Computed values

Task: estimate the AM05 result for ordered Sr0.5Ca0.5Te3 (#81).
Answer: formation energy per atom -0.8 eV per atom

Q: What does r2SCAN give for ordered Ba0.5Ca0.5Cu2Si2N (#65)?
A: The formation energy per atom is -0.5 eV per atom.

Q: What does r2SCAN+D3(BJ) give for ordered P2Se0.25S0.75 (#8)?
A: The formation energy per atom is -0.1 eV per atom.

Task: estimate the PBEsol result for B-Nb2O5 (C2/c).
Answer: formation energy per atom -2.7 eV per atom
Experiment gives Nb2O5 (phase not stated) a formation enthalpy of -1901.6 kJ/mol (298 K).

Task: estimate the PBEsol result for AuCuSb (F-43m).
Answer: formation energy per atom 0.0 eV per atom

Task: estimate the PET-OMat-S (machine-learned potential) result for RuCu2Ag (#216).
Answer: formation energy per atom 0.5 eV per atom

Q: What does MS0 give for La2ZnSi (Fm-3m)?
A: The formation energy per atom is -0.4 eV per atom.

Q: What does RPA@r2SCAN give for Ga3SnCN3 (#6)?
A: The formation energy per atom is -0.2 eV per atom.

Task: estimate the r2SCAN result for ordered AlP0.25As0.25Sb0.5 (#160).
Answer: formation energy per atom -0.4 eV per atom

Q: What does LAK give for 2H-AuAlO2 (#194)?
A: The formation energy per atom is -2.1 eV per atom.

Task: estimate the PBEsol result for ordered KGaSTe0.5Se0.5 (#6).
Answer: formation energy per atom -0.7 eV per atom

Task: estimate the r2SCAN+SOC result for In2Ga4As3Sb3 (#156).
Answer: formation energy per atom -0.3 eV per atom

Q: What does SevenNet-l3i5 (machine-learned potential) give for CaSb2S3O (#8)?
A: The formation energy per atom is -1.0 eV per atom.

Q: What does LDA give for InGa2P2Sb (#44)?
A: The formation energy per atom is -0.2 eV per atom.

Task: estimate the PET-MAD-S 1.6 (machine-learned potential) result for Ag2NaInI4 (P2/m).
Answer: formation energy per atom -0.7 eV per atom

Q: What does HSE06 give for La2YMoO6 (#1) (remark: not the ground state)?
A: The formation energy per atom is -3.1 eV per atom.